With r2SCAN+U, we obtain for nickel stannate (R-3, no. 148) a volume per atom of 11 Å3/atom.